Simulation summary

At the DFT (r2SCAN) level, La3Cu2 in P4/mbm shows an imaginary part of the interband dielectric function at 0.5 eV of 124, an imaginary part of the interband dielectric function at 0.75 eV of 84, an imaginary part of the interband dielectric function at 1 eV of 52, an imaginary part of the interband dielectric function at 1.25 eV of 35, an imaginary part of the interband dielectric function at 1.5 eV of 26 and an imaginary part of the interband dielectric function at 2 eV of 14.

At the DFT (r2SCAN) level, hexagonal Zr5Sb3As in P6_3/mcm, hexagonal shows an As 4s electron count per atom (filled states) of 1.5, a centroid of the occupied As 4s PDOS (EF = 0) of -12.18 eV, an As 4p electron count per atom (filled states) of 3.6 and a centroid of the occupied As 4p PDOS (EF = 0) of -4.30 eV.

At the DFT (r2SCAN) level, rhombohedral AgIrF6 in R-3, rhombohedral shows an average QTAIM atomic volume of Ag of 18.3 Å3, an average QTAIM atomic volume of Ir of 11.2 Å3 and an average QTAIM atomic volume of F of 14.4 Å3.

At the DFT (r2SCAN) level, monoclinic La3CS2 in C2/c, monoclinic shows a Re(ε) at 633 nm of 4.8 and a dielectric loss factor ε″ at 633 nm wavelength of 4.9.

At the DFT (r2SCAN) level, Sr2Sc2Sn2O in I4/mmm shows a modulus of rigidity of 40.0 GPa, an E-modulus of 96.9 GPa, a Poisson's ratio of 0.21, a ρ of 4.87 g cm⁻³, a B of 54.5 GPa and a universal anisotropy factor AU of 0.69.

At the r2SCAN+U level, trigonal AcNiTcO6 in P312, trigonal shows a V/N of 13.7 Å3/atom.

At the DFT (r2SCAN) level, monoclinic Y4ZnPSe2 in P2/m, monoclinic shows a Vzz at the Zn nucleus of 4.17 ×10²¹ V/m², a Zn quadrupolar asymmetry parameter ηQ of 0.65, an unsigned quadrupole coupling constant (QCC) of Zn of 12.3 MHz, a highest Zn NQR frequency of 3.45 MHz, a Vzz at the P nucleus of -0.56 ×10²¹ V/m² and a P quadrupolar asymmetry parameter ηQ of 0.92.

At the DFT (r2SCAN) level, tetragonal ordered Zr0.2Ti0.8Ir in P4/mmm, tetragonal shows an imaginary part of the interband dielectric function at 0.5 eV of 77, an imaginary part of the interband dielectric function at 0.75 eV of 34, an imaginary part of the interband dielectric function at 1 eV of 21, an imaginary part of the interband dielectric function at 1.25 eV of 22, an imaginary part of the interband dielectric function at 1.5 eV of 21 and an imaginary part of the interband dielectric function at 2 eV of 28.

According to hybrid DFT (HSE06), monoclinic C5H3BrOS in P2_1/c, monoclinic has a calculated direct gap Eg^dir of 3.64 eV and a calculated Eg (with SOC) of 3.44 eV.

According to DFT (r2SCAN), tetragonal ordered Hf0.5Ti0.5Al in P4/mmm, tetragonal has a minimum Al–Al interatomic distance of 2.89 Å and a shortest Hf–Ti bond length of 2.89 Å.

According to DFT (r2SCAN), monoclinic Ba2BiSbO6 has a Vzz at the Ba nucleus of -3.91 ×10²¹ V/m², a Ba quadrupolar asymmetry parameter ηQ of 0.67, an unsigned quadrupole coupling constant (QCC) of Ba of 22.3 MHz, a highest Ba NQR frequency of 11.9 MHz, a Vzz at the Bi nucleus of -0.72 ×10²¹ V/m² and a Bi quadrupolar asymmetry parameter ηQ of 0.40.

According to r2SCAN+rVV10, monoclinic Tl3Se2F in C2/c, monoclinic has a calculated band gap of 0.77 eV.